Computed values

Formula, Case, Functional, Remark, Harmonic normal-mode frequency [cm^-1]
(101)-oriented alpha-cristobalite SiO2 with 4.9 Q3 Si-OH surface sites per nm², "band of the Hf-O stretch of OH bonded to Hf (mixed with the bend of OH bonded to Hf; the 2nd highest in wavenumber of 3 such; one mode per cell) at the reacting site before the step Hf-O-H* + InMe3 → Hf-O-InMe2* + CH4 (earlier: HfCl4 binds at O-H and loses Cl as HCl, then H2O replaces the grafted group's Cl with OH, releasing HCl (three times)), 1.6 nm² cell", rev-vdW-DF2, "such values missed their lab check in r2SCAN+rVV10; less sure, as it couples to atoms that were held", 609